the aqueous cleavage of the Si-Si bond of Si(OH)3-SiH2SiH3 (a cluster model of silicon) by F⁻ (3 further explicit waters, etchant at 1 mol/L, associative path) was studied in LC-ωPBE-D3(BJ)/SMD//B3LYP-D4 (remark: this method missed its lab check), where its ΔG(separated reactants → product complex) at 25 °C equals -66.3 kJ/mol.
Within DLPNO-CCSD(T)/CBS//B3LYP-D4 plus ωB97M-V/SMD solvation, Ge–Si bond cleavage in GeHF₂-SiH₃ (a cluster model of SiGe) by HF in aqueous solution (3 extra explicit H2O, [etchant] = 1 M, direct route, no adduct) (remark: this method missed its lab check) is found to have a ΔG(separated reactants → product complex) at 25 °C of 9.7 kJ/mol.
the aqueous reaction Si(OH)₃-NHSiH₃ + F⁻ (Si–N cleavage, SiN_x cluster model) (6 added explicit waters, c(etchant) = 1 mol/L, along the associative path) was studied in PBE0-D3(BJ)/SMD//B3LYP-D4 (remark: this method missed its lab check), where its ΔG(separated reactants → product complex) at 25 °C equals -18.2 kJ/mol.
Within PBE0-D3(BJ)/SMD//B3LYP-D4, the Si(NHSiH₃)₂(NH₂)-NH₂ + 2 HF reaction in water (Si–N cleavage, silicon nitride cluster model) (3 additional explicit water molecules, 1 M preassociated etchant, associative pathway) (remark: this method missed its lab check) is found to have a ΔG(separated reactants → product complex) at 25 °C of -100.4 kJ/mol.
Within ωB97M-V/SMD//B3LYP-D4, Ge-Si bond oxidation by H₂O₂ + HCl in water (SiGe, cluster model GeH(SiH₃)(OH)-SiH₃) (3 more explicit waters, c(etchant) = 1 mol/L, etchant preassembled, oxidation in multiple steps) (remark: this method missed its lab check) is found to have a ΔG(separated reactants → product complex) at 25 °C of -447.2 kJ/mol.
Within ωB97M-V/SMD//B3LYP-D4, the aqueous cleavage of the Sc-O bond of Sc(OH)2(H2O)-OSi(OH)3 (a cluster model of a silicate of Sc) by HCl (3 further explicit waters, etchant at 1 mol/L, its parts already together, a path on which the metal first binds the new group) (remark: this method missed its lab check; includes the metal's uptake of water; the metal may hold too few waters; forms with a further bridge, which can be much lower, were left out) is found to have a ΔG(separated reactants → product complex) at 25 °C of -77.2 kJ/mol.
aqueous-phase Si–N bond scission by HF + H₃O⁺ in the SiCN model cluster SiF₃-N(CH₃)₂ (3 additional explicit water molecules, 1 M preassociated etchant, associative pathway) was studied in LC-ωPBE-D3(BJ)/SMD//B3LYP-D4 (remark: this method missed its lab check), where its ΔG(separated reactants → product complex) at 25 °C equals -118.6 kJ/mol.
the aqueous cleavage of the Ge-Ge bond of Ge(GeH3)(OH)2-GeH3 (a cluster model of germanium) by OH⁻ (2 further explicit waters, etchant at 1 mol/L, associative path) was studied in LC-ωPBE-D3(BJ)/SMD//B3LYP-D4 (remark: this method missed its lab check), where its ΔG(separated reactants → product complex) at 25 °C equals -9.5 kJ/mol.